The reaction Al(OCH3)2* + F* + CH3OH(g) → Al(OCH3)3* + HF(g) at a top Al atom (originally bonded to 3 O and 3 F) on fluorinated alpha-Al2O3(0001), 15.3 F/nm² (A = 1.37 nm² per surface cell) was studied in ωB97M-V//r²SCAN+rVV10 (remark: not checked against measurements; a state may be metastable), where its reaction energy of the ligand's uptake equals 0.39 eV. The reaction Al* + F* + SiBr4(g) → AlBr* + SiFBr3(g) at a top Al atom (originally bonded to 5 F) on five-coordinate site of α-AlF3(01-12) (A = 1.92 nm² per surface cell) was studied in HSE06-D3(BJ)//r²SCAN+rVV10 (remark: not checked against measurements; a state may be metastable), where its reaction energy of the ligand's uptake equals 0.55 eV.